Within r2SCAN, Sn$_7$Se$_5$Te$_2$ (space group R$\bar{3}$m, no. 166) (+6.75% shear deformation between [11$\bar{2}$0] and [0001]) is found to have a lowest q = 0 optical phonon frequency ν$_{opt}$ (minus sign if imaginary) of -68.65 cm^-1.

Within RPA@r2SCAN, Mo$_4$Si$_2$CN (space group P$\bar{3}$m1, no. 164) (remark: doubtful: it includes the strain energy of another functional's geometry) is found to have a ΔE$_f$ of -0.09 eV/atom.

NbTi$_5$CN$_5$ (space group P3m1, no. 156) was studied in SevenNet-0 (machine-learned potential), where its atomic volume equals 9.9 Å³/atom.

Sr2RuGa (space group R3m) (at 1.5 GPa) was studied in HSE06, where its atomic volume equals 31.3 Å³/atom.

Ca3La4O9 (space group R32) was studied in r2SCAN, where its ΔE$_f$ equals -3.32 eV/atom.

Within SevenNet-l3i5 (machine-learned potential), intermetallic VCrPt$_4$ (space group Pmmm, no. 47) (-1.5% [010] uniaxial strain) is found to have an E$_{strain}$ of 0.591 meV atom⁻¹ and an applied uniaxial stress (σ > 0 for tension) of -0.834 GPa.

intermetallic Y$_2$Zn$_6$In (space group P$\bar{3}$m1, no. 164) was studied in HSE06, where its theoretical band gap equals 0.00 eV.

Within PBEsol, tantalum titanium carbide (Ta$_5$TiC$_3$) (space group P3m1, no. 156) is found to have a lowest q = 0 optical phonon frequency ν$_{opt}$ (minus sign if imaginary) of -26.95 cm^-1.